Computed values

PBE0@PBE gives a nanosheet of Al2SeS (remark: doubtful) an electron affinity of 3.46 eV.
GGA-PBE predicts that AgLiSe (P4/nmm, no. 129) (under biaxial strain of -2% in the (001) plane) has a computed smallest direct gap of 0.774 eV.
SevenNet-l3i5 (machine-learned potential) gives Cr3Hf4N7 (C2/m, no. 12) a formation energy of -1.16 eV/atom.
GGA-PBEsol predicts that GeSi3 (P-4m2) has a lattice constant a of 3.880 Å, a lattice constant c of 5.484 Å, a density of 3.155 g/cm³ and a mean distance to the nearest neighbour of 2.368 Å.
WC gives H2SnMoO6 (R-3, no. 148) a computed band gap of 1.64 eV.
GGA-PBEsol gives RuO2 (Pa-3) (at 3 GPa) a density of states within about 0.4 eV of the Fermi level of 0.477 states/eV per atom and an enthalpy relative to the rutile structure of 27.37 meV/atom.
GGA-PBEsol gives ScCa2BiO6 (P4/mmm) a formation energy of -2.28 eV/atom.
GGA-PBEsol gives dicobalt germanide (Pnma, no. 62) (under biaxial strain of +2% in the (010) plane) (remark: doubtful) an energy relative to the unstrained cell of 8.456 meV/atom.
GGA-PBEsol gives In3P2As (I-4m2, no. 119) (under biaxial strain of -1.6% in the (100) plane) an energy relative to the unstrained cell of 5.137 meV/atom and a mean in-plane stress, positive in tension of -1.971 GPa.
PET-MAD-S 1.6 (machine-learned potential) predicts that NaK2Cl3 (I4/mmm, no. 139) (under biaxial strain of -3% in the (001) plane) has a volume of 26.8 Å³/atom.
GGA-PBE predicts that Al2GaInP4 (Cm, no. 8) has a volume of 22.1 Å³/atom.
SCAN predicts that β-trilithium arsenate has a computed band gap of 4.73 eV.
HSE03 predicts that GaInO3 (Cm, no. 8) (-2.4% [010] uniaxial strain) has a computed band gap of 2.56 eV. Experimentally, unstrained GaInO3 (β-Ga2O3 type, C2/m) has a band gap of 3.3 eV (approximate).
GGA-PBE predicts that TiSiC2 (P3m1) (-3% uniaxial strain along [0001]) has a static dielectric constant of 19.2.
MACE-MPA-0 (machine-learned potential) gives LiC (Immm, no. 71) (+2% (001) biaxial strain, out-of-plane dimension fixed) an energy relative to the unstrained cell of 4.970 meV/atom and a mean in-plane stress, positive in tension of 3.147 GPa.
r²SCAN predicts that NbTaMoC3 (P3m1, no. 156) has a density of 10.28 g/cm³, a mean distance to the nearest neighbour of 2.212 Å, a lattice constant a of 3.139 Å, a lattice constant c of 7.684 Å and a mean distance from the Mo site to its 6 nearest neighbours of 2.205 Å.